Computed values

- SnTiMg<sub>2</sub>O<sub>6</sub> (R3, rhombohedral), neutral H<sub>i</sub> defect, 40-atom supercell: DFT-LDA (remark: doubtful) net spin moment of the cell 0.000 μB, largest spin moment on one atom 0.000 μB